1. In₄GaAlAs₆ in P3m1, #156: GGA-PBE (remark: doubtful: it includes the strain energy of another functional's geometry) formation energy -0.3 eV/atom
2. Cu3Au-type PdCu₃, +1% (001) biaxial strain: GGA-PBEsol ρ 10.03 g/cm³, average distance from each atom to its closest neighbor 2.581 Å, shortest Pd–neighbor distance in the first coordination shell 2.581 Å, d_max from Pd to its first coordination shell 2.611 Å, out-of-plane strain ε⊥ for the (001) orientation -1.373 %
3. ordered Ge₀.₇₅Si₀.₂₅O₂ in R3̄, #148, -0.8% [11̄00] uniaxial strain: GGA-PBEsol average transverse strain 0.198 %
4. AuTe2I in Pmma, -3% biaxial strain in the (001) plane, other dimensions held: GGA-PBEsol (remark: doubtful) DOS within ~0.2 eV of EF 0.122 states/eV per atom
5. ordered SrZr₀.₂₅Ti₀.₇₅O₃ in Pmmm, #47, at 2 GPa: r²SCAN lattice constant a 3.979 Å, cell parameter along the b axis 5.589 Å, lattice constant c 11.18 Å, ρ 5.191 g/cm³, average distance from each atom to its closest neighbor 2.105 Å
6. ZrPtS₂Se₂ in C2/m, #12: vdW-DF-C09 volume per atom 21 A^3/atom
7. Hf₃WTi₂N₆ in C2/m, #12: r²SCAN volume per atom 11 A^3/atom
8. In₃Al₂N₄Sb in Cm, #8: r²SCAN DOS within ~0.2 eV of EF 0.102 states/eV per atom